Q: What does HSE06 give for the (O_N + Sc_Al) complex in AlN (charge 0, spin 1/2, about C1 symmetry, nucleus: N with 4 Al at 1.87 to 1.90 Å, 3.57 Å from the atom with the most spin)?
A: The isotropic ¹⁴N hfcc is 32.5 MHz, the ¹⁴N anisotropic hyperfine constant b (A∥ = a + 2b) is 2.24 MHz, the Voronoi atomic spin population ρ is 0.060 electrons, the spin-up minus spin-down s occupation in the atom's PAW sphere is 0.010 electrons and the spin-up minus spin-down p occupation in the atom's PAW sphere is 0.028 electrons.

Task: estimate the DD-PBE0 on HSE06 geometries result for Be on Ga's site next to Be on Ga's site in wurtzite GaN (P63mc) (charge -1, spin 1/2, about Cs symmetry, nucleus: N with 1 Be at 1.83 Å and 3 Ga at 1.93 Å, 2.76 Å from the atom with the most spin).
Answer: isotropic ¹⁴N hfcc 12.4 MHz, ¹⁴N anisotropic hyperfine constant b (A∥ = a + 2b) 3.39 MHz, e²Qq/h (¹⁴N) -0.68 MHz and Voronoi atomic spin population ρ 0.063 electrons